First-principles data

Task: estimate the PBEsol result for HfO2: monoclinic HfO2 with 2 N and 1 O added, structure efdc2d.
Answer: energy from the start -3.51 eV

Q: What does PBEsol give for Si: silicon with 2 C and 2 O added, structure ea9b33?
A: The energy from the start is -0.02 eV.